Calculated properties

RPBE on rescaled r2SCAN geometries gives the N-N pair (N off-centre on a vacant Ni site) in NiSi (space group Pnma) (MnP type structure, 96-site supercell) (remark: not checked against measurements; may include binding to the vacancy beside N; the two sharing one site, which wasn't tried, may be lower; the interaction reaches far, so further shells and periodic images may matter; only an order of magnitude, with no vibrational entropy) a log10 of the equilibrium pairing constant (the pairs' concentration over the product of the lone atoms', all per host atom, in dilute solution at 100 °C) of 20.4 and a log10 of the equilibrium pairing constant (the pairs' concentration over the product of the lone atoms', all per host atom, in dilute solution at 400 °C) of 11.4.
r2SCAN meta-GGA gives the Si-F pair (Si on Ru's site and F off-centre on a vacant Ru site) in hexagonal Ru (space group P6$_{3}$/mmc, No. 194) (periodic simulation cell of 96 sites) (remark: not checked against measurements; may include binding to the vacancy beside F; the interaction reaches far, so further shells and periodic images may matter; only an order of magnitude, with no vibrational entropy) a log10 of the equilibrium pairing constant (the pairs' concentration over the product of the lone atoms', all per host atom, in dilute solution at 100 °C) of 6.1 and a log10 of the equilibrium pairing constant (the pairs' concentration over the product of the lone atoms', all per host atom, in dilute solution at 400 °C) of 3.8.